We ran r²SCAN ΔSCF on r²SCAN+rVV10 geometries on a surface Ta atom (bonded to 4 N, and to C of the adsorbate; 0.7 Å below the adsorbate-free surface's top heavy atom; one of 2 alike) beside reacted CF (split into C (on N and Ta) and F (on Ta)) on clean c-TaN(100) with a distorted structure (coverage 0.65 per nm²) (remark: its lab check passed, but had no case like this; the thin slab distorts; the surface is metastable, as it has a lower form; the slab is probably too thin, so it may be 0.4 eV off; other products may be lower) and found that its Ta 4f7/2 binding energy shift relative to the substrate peak is -0.38 eV, its initial-state contribution to the Ta 4f7/2 core-level shift relative to the substrate peak is -0.52 eV and its Ta 4f7/2 final-state shift vs. the substrate line is 0.14 eV.